Calculated properties

HSE06 on r2SCAN geometries gives a Zn atom (bonded to 4 O at 1.88 to 1.97 Å) in amorphous In-Zn-O with In:Zn = 1:5 (pristine structure from quench run 4) (remark: such values missed their lab check; a learned potential made the glass) a ⁶⁷Zn NMR quadrupolar coupling parameter C_Q of -11.9 MHz.